According to r²SCAN, a (10-11) slab of Sr3Pt2 in R-3, rhombohedral has an E_vac − E_F of 2.7 eV.
At the PBEsol level, a (001) slab of LuTi2N2 in Immm, orthorhombic shows an E_vac − E_F of 2.5 eV.